| Compound | Symmetry | Case | Method | Remark | Result |
|---|---|---|---|---|---|
| Ta8V | I4/mmm, No. 139 | (110) slab, d_slab = 13.8 Å | rMS-RPBEl | - | density of states N(E) averaged over approximately EF ± 0.2 eV 1.290 states/eV per atom |
| AuZn | P2_13, No. 198 | - | LDA | doubtful | density of states N(E) averaged over approximately EF ± 0.2 eV 0.252 states/eV per atom |
| Nb3V | Fm-3m, No. 225 | (110) slab, d_slab = 4.5 Å | HLE17 | - | density of states N(E) averaged over approximately EF ± 0.2 eV 1.591 states/eV per atom |
| Fe2CoNi | Pmmm, No. 47 | (110) slab, d_slab = 4.0 Å | PBEsol | - | density of states N(E) averaged over approximately EF ± 0.2 eV 1.021 states/eV per atom; spin polarisation near the Fermi level -60.53 %; maximum local spin moment 2.765 μ_B |
| Mg3Y4Ru2 | P2/m | (110) surface, 10.2 Å film | SG4 | - | density of states N(E) averaged over approximately EF ± 0.2 eV 0.799 states/eV per atom |
| L1₂-ordered Pt3Ag | - | (311) slab, d_slab = 3.6 Å | HSEsol | doubtful | density of states N(E) averaged over approximately EF ± 0.2 eV 0.570 states/eV per atom |
| La3Pt2CuIn3 | P-62m, No. 189 | (10-10) slab, d_slab = 6.7 Å | r²SCAN+SOC | doubtful | density of states N(E) averaged over approximately EF ± 0.2 eV 0.606 states/eV per atom |
| ZrAgAl | Cmcm, No. 63 | (001) slab, d_slab = 10.8 Å | LDA | - | density of states N(E) averaged over approximately EF ± 0.2 eV 0.682 states/eV per atom |